DFT results

Task: estimate the HSE result for Ba3Y2O6 in I4/mmm (carriers: electrons) (remark: or more).
Answer: me* (HSE06, heaviest direction) 50 mₑ

Task: estimate the HSE result for Ca2ZnN2 in I4/mmm (remark: or more).
Answer: me* (HSE06, heaviest direction) 50 mₑ